At the PBEsol+DMFT level, MoS3TeTi in P3m1, trigonal shows a largest persistent d-electron local moment in the paramagnet of 0.136 μB, an instantaneous d-shell moment (maximum over sites) of 1.765 μB and a mass enhancement factor of 1.111.

According to PBEsol+DMFT, Ti4N2AsSb in P-6m2 has a largest persistent d-electron local moment in the paramagnet of 0.141 μB, an instantaneous d-shell moment (maximum over sites) of 1.576 μB and a mass enhancement factor of 1.173.

At the PBEsol+DMFT level, NbC in Cmcm shows a largest persistent d-electron local moment in the paramagnet of 0.072 μB, an instantaneous d-shell moment (maximum over sites) of 1.659 μB and a mass enhancement factor of 1.057.

According to PBEsol+DMFT, OTi4 in Pm-3m, cubic (constrained to the Zr4O lattice) has a largest persistent d-electron local moment in the paramagnet of 0.460 μB, an instantaneous d-shell moment (maximum over sites) of 1.771 μB and a mass enhancement factor of 1.458.